Computed values

C12H12Cl4AuN2 (P-1) was studied in LDA (remark: doubtful: a missing or small moment may come from starting with too little spin, or none), where its computed bandgap energy equals 0.0 eV.

Within LDA, Rb2Si2Se5 (C2/c, #15) ((001)-plane biaxial strain: -1.2%) is found to have a computed minimum direct band gap of 2.173 eV.

Within CHGNet 0.3.0 (machine-learned potential), Hf5N4 (I4/m, #87) ((110)-plane biaxial strain: -3.6%) is found to have a strain energy per atom of 35.12 meV per atom and a half-trace of the in-plane stress tensor (compression negative) of -12.67 GPa.

Within HSE06, Be2Cd3SSe4 (I-4m2, #119) ((001)-plane biaxial strain: -3%) is found to have an a-axis length of 3.820 Å, a unit cell dimension c of 30.56 Å, a D_calc of 5.237 g cm⁻³, a ⟨dNN⟩ of 2.416 Å, a shortest Se–X distance (X in the first shell) of 2.259 Å and a longest Se–neighbour distance in the first coordination sphere of 2.605 Å.

Within vdW-DF3-opt2, C2ZnN2S2 (C2/m) (at 0.5 GPa) is found to have a computed bandgap energy of 1.3 eV.

Within MACE-MPA-0 (machine-learned potential), Na4SnP2 (R-3m, #166) is found to have a ΔEf of -0.2 eV/atom.

Experimentally, unstrained SiO2 (quartz) has a refractive index of 1.544 (at 589 nm, uniaxial crystal). Experimentally, unstrained SiO2 (α-quartz, P3121) has an exciton binding energy of 0.6 eV (single crystal, approximate, absorption edge minus first exciton peak). silicon(IV) oxide (P1, #1) ([100] axis strained uniaxially by -1%) was studied in HSE06+BSE, where its binding energy Eb of the lowest-energy direct exciton equals 1.615 eV and its refractive index at λ = 589 nm from the Bethe–Salpeter equation equals 1.496.

Within HISS, C20H8Cl4N2 (P21/c, #14) (pressurized to 3 GPa) is found to have a computed bandgap energy of 0.8 eV.

Within vdW-DF2, HfSeI2 (R3m, #160) is found to have an electron band mass of 2.05 m_e.

Within r²SCAN, Ba3SiBr2 (Immm) is found to have a D_calc of 4.210 g cm⁻³, a ⟨dNN⟩ of 3.304 Å, an a-axis length of 4.856 Å, a unit-cell edge length b of 6.702 Å, a unit cell dimension c of 14.54 Å and an average nearest-neighbor distance at the 6-coordinate Br site of 3.473 Å.

Within SG4, BaPd2AsSb (I4/mmm) (+6.75% shear strain between [001] and [110]) is found to have a density of states within about 0.2 eV of the Fermi energy of 0.456 states/eV per atom.

Within r²SCAN, MgInSnSb (P4mm, #99) ([001] axis strained uniaxially by -0.75%) is found to have a strain energy per atom of -0.015 meV per atom and a uniaxial stress σ (positive in tension) of -0.216 GPa.

When PdP2 (C2/c) is measured, the density is 5.638 g/cm³ (x-ray). Within r²SCAN, PdP2 (Pa-3) is found to have a D_calc of 5.918 g cm⁻³, a ⟨dNN⟩ of 2.248 Å, an a-axis length of 5.738 Å and an average nearest-neighbor distance at the 6-coordinate Pd site of 2.412 Å.

Ba2TiSnO6 (P4/mmm, #123) (P4/mmm ordered phase, 33% dissimilar pairs) was studied in HSE06, where its D_calc equals 6.698 g cm⁻³ and its ⟨dNN⟩ equals 2.162 Å.

Cu5Co7 (P3m1, #156) was studied in PBEsol+DMFT, where its max. long-lived d moment (PM state) equals 0.925 μB, its largest instantaneous d-electron local moment equals 1.622 μB and its m*/m_band equals 2.341.

Within PBEsol, Ga4Al3P2As5 (Imm2) is found to have a ΔEf of -0.4 eV/atom.

Ag7Pt2 (I4/mmm, #139) was studied in EAM (force field), where its minimum optical phonon frequency ω_min at the Γ point (imaginary modes negative) equals 30.09 cm⁻¹.

Ag4SnGeS6 (Cm, #8) (pressurized to 8 GPa) was studied in PBEsol, where its a-axis length equals 6.419 Å, its unit-cell edge length b equals 11.64 Å, its unit cell dimension c equals 6.467 Å, its D_calc equals 5.887 g cm⁻³, its ⟨dNN⟩ equals 2.315 Å and its average nearest-neighbor distance at the 4-coordinate Sn site equals 2.470 Å.

Within GFN1-xTB (tight binding), AlB4N5 (Imm2, #44) is found to have an electron band mass of 1.19 m_e.

C18H14O2S2 (P-1, #2) (pressurized to 4 GPa) was studied in optB88-vdW (remark: doubtful), where its electron band mass equals 0.82 m_e.

Within PET-OMat-S (machine-learned potential), AgZn2AlSe4 (Pm, #6) (remark: without LO-TO splitting) is found to have a maximum zone-center phonon frequency (no LO-TO splitting) of 377 cm⁻¹.

Ni2AgCuIn2 (P3m1, #156) was studied in MACE-MPA-0 (machine-learned potential), where its minimum optical phonon frequency ω_min at the Γ point (imaginary modes negative) equals 74.50 cm⁻¹.

NbCo2B4 (Immm, #71) (cell parameters taken from CrCo2B4) was studied in PBEsol, where its elastic Debye temperature θD equals 972.3 K.

Within HSE06, Ta3WTi2C6 (P-3m1, #164) ([11-20] axis strained uniaxially by +0.5%) is found to have a cell volume per atom of 11 Å³/atom.

Within AM05, Pb3Cd2S5 (I4/mmm, #139) is found to have a computed minimum direct band gap of 0.735 eV.

Sn2ZrSSe5 (P3m1) was studied in rev-vdW-DF2, where its ΔEf equals -0.7 eV/atom.

MgB2Se4 (I4/m) was studied in B3LYP, where its cell volume per atom equals 22 Å³/atom.

Within PBEsol, V3Co2 (C2/c, #15) is found to have a density of states within about 0.2 eV of the Fermi energy of 1.276 states/eV per atom.

Within vdW-DF2, SrAgSn (P-62m) is found to have a cell volume per atom of 30 Å³/atom.

Within SevenNet-l3i5 (machine-learned potential), TiNb9 (P4/mmm, #123) is found to have a ΔEf of 0.0 eV/atom.

Within PBEsol+SOC, TiNbCo3Al3 (Pmm2, #25) is found to have a net magnetic moment μ of 0.2 μ_B/atom.

Ti4ZrFe5 (P4/mmm, #123) was studied in PBEsol, where its bulk modulus B equals 201 GPa.